interstitially incorporated Mg in amorphous Si$_{4}$O$_{5}$N$_{2}$, charge 0, mean over cells' lowest sites | r2SCAN+rVV10 on r2SCAN geometries (remark: not checked against measurements; a learned potential made the glass) | solution energy relative to bulk Mg: -0.77 eV | solution energy relative to an isolated Mg atom: -2.58 eV
Ru$_{2}$Al$_{3}$ [I4/mmm, no. 139], interstitial P atom (P$_{\mathrm{i}}$), most stable site, P next to 2 Al and 4 Ru, P taken from PH3 with release of H2 | RPBE on rescaled r2SCAN geometries (remark: not checked against measurements) | solution energy E$_{sol}$ excluding zero-point energy: 2.42 eV | ZPE-corrected solution energy (ZPE from r2SCAN): 2.27 eV
tantalum(III) nitride [P$\bar{6}$2m, no. 189], Mn incorporated on the N sublattice (MnN), rich limits set by the pure elements or spontaneous vacancies, ignoring other compounds | r²SCAN (remark: not checked against measurements; may not be converged with the cell's size) | defect formation energy of dissolved Mn, Ta-rich chemical potentials, bulk Mn reference: 4.71 eV | defect formation energy of dissolved Mn, N-rich chemical potentials, bulk Mn reference: 7.41 eV
rhenium [P6$_{3}$/mmc, no. 194], one carbon atom captured by a single vacancy, C next to 5 Re, including the vacancy's formation, C taken from diamond | r2SCAN+rVV10 on rescaled r2SCAN geometries (remark: not checked against measurements) | solution energy E$_{sol}$ excluding zero-point energy: 2.96 eV
Au [Fm-3m], Cr on Au's site | RPBE on r2SCAN geometries (remark: not checked against measurements) | solution energy of Cr relative to bulk Cr: -0.01 eV
interstitially incorporated Sb in amorphous AlN, charge +1, Fermi level at mid-gap, mean over cells' lowest sites | r²SCAN (remark: not checked against measurements; a learned potential made the glass; the glass settled further in some cells) | solution energy relative to bulk Sb: 2.57 eV | solution energy relative to an isolated Sb atom: 0.03 eV
Ni2Si [Pnma], Cd on Ni's site, the lowest of the inequivalent sites, rich limits set by the pure elements or spontaneous vacancies, ignoring other compounds | PBEsol on r2SCAN geometries (remark: not checked against measurements) | defect formation energy of dissolved Cd, Ni-rich chemical potentials, bulk Cd reference: 2.67 eV | defect formation energy of dissolved Cd, Si-rich chemical potentials, bulk Cd reference: 1.73 eV
interstitially incorporated Ir in amorphous La$_{2}$Si$_{2}$O$_{7}$, charge -1, Fermi level at mid-gap, mean over cells' lowest sites | HSE06 on r2SCAN geometries (remark: not checked against measurements; a learned potential made the glass) | solution energy relative to an isolated Ir atom: -2.34 eV
nickel disilicide [Fm$\bar{3}$m, no. 225], interstitial Au atom (Au$_{\mathrm{i}}$) | r²SCAN (remark: not checked against measurements; it pushes an atom of Si off its site) | solution energy of Au relative to bulk Au: 3.81 eV
a-SiO$_{2}$ with one OH per six Si and one extra Ag atom, charge +2, Fermi level at mid-gap, mean over cells' lowest sites | r2SCAN+rVV10 on r2SCAN geometries (remark: not checked against measurements; the glass is a bond-switching model; an electronic state is unsure) | solution energy relative to bulk Ag: 5.14 eV | solution energy relative to an isolated Ag atom: 1.97 eV
cobalt disilicide [Fm$\bar{3}$m, no. 225], Sc incorporated on the Co sublattice (ScCo) | optB86b-vdW on r2SCAN geometries (remark: not checked against measurements) | heat of solution of scandium (references: bulk Sc and bulk Co): 2.97 eV
Nb$_{4}$N$_{3}$ [I4/mmm, no. 139], interstitial vanadium atom | r²SCAN (remark: not checked against measurements) | solution energy of V relative to bulk V: 5.18 eV